1. gas-phase reaction HMe-amd → CH3NHC(CH3)N + CH3, HMe-amd: N,N'-dimethylacetamidine: a collision-limit estimate on ωB97M-V//PBE0-D3(BJ) with Lindemann falloff (remark: not checked against measurements) lg(k_upper / s⁻¹) at 300 °C, 100 Pa of N2 -10.5
2. gas-phase reaction AlH2(CH3CH(CH3)O) → AlH2 + CH3CH(CH3)O: a collision-limit estimate on ωB97M-V//PBE0-D3(BJ) with Lindemann falloff (remark: not checked against measurements) lg(k_upper / s⁻¹) at 300 °C, 100 Pa of N2 -26.2
3. gas-phase reaction Al(dmap)(CH3)2 → Al(CH3NCH2CH(CH3)O)(CH3)2 + CH3, dmap: 1-dimethylamino-2-propoxide: a collision-limit estimate on PBE0-D3(BJ) with Lindemann falloff (remark: not checked against measurements) lg(k_upper / s⁻¹) at 300 °C, 100 Pa of N2 -8.5
4. gas-phase reaction Al(iPr-amd)I2 → Al(CH3)I2 + CH3CH(CH3)NC(CH3)NCHCH3, iPr-amd: N,N'-diisopropylacetamidinate: transition-state theory on PBE0-D3(BJ) with Lindemann falloff (remark: the same calculation in ωB97M-V missed its lab check on main-group rates; the saddle lies below the separated products; a bond opens before this saddle, over an unknown barrier) lg(k_upper / s⁻¹) at 300 °C, 100 Pa of N2 -11.0
5. gas-phase reaction Ir(hfac)(CO)2 → Ir(hfac)(CO) + CO, hfac: hexafluoroacetylacetonate: a collision-limit estimate on CCSD(T)//PBE0-D3(BJ) with Lindemann falloff (remark: not checked against measurements) lg(k_upper / s⁻¹) at 300 °C, 100 Pa of N2 -7.5
6. gas-phase reaction CH3C(CH3)C(CH3)CH3 → CH3C(CH3)CCH3 + CH3: a collision-limit estimate on ωB97M-V//PBE0-D3(BJ) with Lindemann falloff (remark: not checked against measurements) lg(k_upper / s⁻¹) at 300 °C, 100 Pa of N2 -17.4
7. gas-phase reaction BH2I → BH2 + I: a collision-limit estimate on r2SCAN-D4//PBE0-D3(BJ) with Lindemann falloff (remark: not checked against measurements) lg(k_upper / s⁻¹) at 300 °C, 100 Pa of N2 -20.3
8. gas-phase reaction chd → cyclo[CH2CHCHCHCHCH] + H, chd: 1,3-cyclohexadiene: a collision-limit estimate on CCSD(T)//PBE0-D3(BJ) with Lindemann falloff (remark: not checked against measurements) lg(k_upper / s⁻¹) at 300 °C, 100 Pa of N2 -12.3
9. the gas-phase reaction Pt(CH3)2(CO)2 → Pt(CH3)(CO)2 + CH3: a collision-limit estimate on ωB97M-V//PBE0-D3(BJ) with Lindemann falloff (remark: not checked against measurements) lg(k_upper / s⁻¹) at 300 °C, 100 Pa of N2 -6.6
10. gas-phase reaction cyclo[CH(CH(CH3)2)CH2CH2CH(CH3)CH2CH2] → cyclo[CH(CH3)CH2CH2CH(CHCH3)CH2CH2] + CH3: a collision-limit estimate on ωB97M(2)//PBE0-D3(BJ) with Lindemann falloff (remark: not checked against measurements) lg(k_upper / s⁻¹) at 300 °C, 100 Pa of N2 -13.2
11. gas-phase reaction RhH(CO)4 → Rh(CO)4 + H: a collision-limit estimate on ωB97M(2)//PBE0-D3(BJ) with Lindemann falloff (remark: not checked against measurements) lg(k_upper / s⁻¹) at 300 °C, 100 Pa of N2 -10.3
12. the gas-phase reaction AlFI2 → AlFI + I: a collision-limit estimate on CCSD(T)//PBE0-D3(BJ) with Lindemann falloff (remark: not checked against measurements) lg(k_upper / s⁻¹) at 300 °C, 100 Pa of N2 -16.9
13. gas-phase reaction Al(Me-amd)I2 → Al(CH3)I2 + CH3NCNCH3, Me-amd: N,N'-dimethylacetamidinate: transition-state theory on r2SCAN-D4//PBE0-D3(BJ) with Lindemann falloff (remark: the same calculation in ωB97M-V missed its lab check on main-group rates; the saddle lies below the separated products; a bond opens before this saddle, over an unknown barrier) lg(k_upper / s⁻¹) at 300 °C, 100 Pa of N2 -8.2
14. gas-phase reaction Al(EtCp)I2 → AlHI2 + cyclo[C(CHCH3)CHCHCHCH]: transition-state theory on ωB97M-V//PBE0-D3(BJ) with Lindemann falloff (remark: this method missed its lab check on main-group rates; the saddle lies below the separated products; a bond opens before this saddle, over an unknown barrier) lg(k_upper / s⁻¹) at 300 °C, 100 Pa of N2 -5.0
15. gas-phase reaction Al(EtCp) → Al + EtCp: a collision-limit estimate on CCSD(T)//PBE0-D3(BJ) with Lindemann falloff (remark: not checked against measurements) lg(k_upper / s⁻¹) at 300 °C, 100 Pa of N2 -17.1
16. the gas-phase reaction CH3NCH2 → CH2NCH2 + H: a collision-limit estimate on ωB97M-V//PBE0-D3(BJ) with Lindemann falloff (remark: not checked against measurements) lg(k_upper / s⁻¹) at 300 °C, 100 Pa of N2 -17.0